DFT results

compound, method, highest phonon at Γ with LO-TO splitting [cm⁻¹], LO phonon at Γ [cm⁻¹]
rock-salt lithium iodide, B3LYP, 256, 256